Computed values

formula  symmetry  case  functional  remark  surface energy σ [J/m²]
hexagonal close-packed ruthenium(10-10) slab  -  7.0 Å slab  PBE  -  2.95
zinc-blende gallium nitride(110) slab  F-43m  6.4 Å slab  PET-OMat-S (machine-learned potential)  -  1.72
As3GaIn4P2(100) slab  Imm2  8.5 Å slab  PBE+D3  doubtful: it includes the strain energy of another functional's geometry  0.67
Al5Mo(10-10) slab  P6322  12.8 Å slab  PBE  -  1.89
CsCl-type cesium iodide(110) slab  -  6.6 Å slab  r²SCAN  doubtful: it includes the strain energy of another functional's geometry  0.13
O4TaTi(010) slab  Cmmm  10.2 Å slab  vdW-DF-C09  doubtful: it includes the strain energy of another functional's geometry  0.91
PdAs2  C2/c  (001) surface, 8.0 Å film  LDA  -  1.42
NbP (niobium phosphide)  I41md  (110) slab, 4.7 Å slab  PBEsol  -  2.31